r²SCAN predicts that KSbF6 (Ia-3) has a modulus of elasticity in shear of 8.7 GPa, an elastic modulus (E) of 22.9 GPa, a Poisson's ratio (μ) of 0.31, a mass per unit volume of 3.49 g cm⁻³, a bulk modulus under hydrostatic loading of 19.8 GPa and a universal anisotropic index of 0.51. Experimentally, it has a density of 3.457 g/cm³ (cubic).
r2SCAN+rVV10 predicts that C4H12Cl4Se2Te (P21/c) has a modulus of elasticity in shear of 5.2 GPa, an elastic modulus (E) of 13.6 GPa, a Poisson's ratio (μ) of 0.31, a mass per unit volume of 2.51 g cm⁻³, a bulk modulus under hydrostatic loading of 10.5 GPa and a universal anisotropic index of 2.3.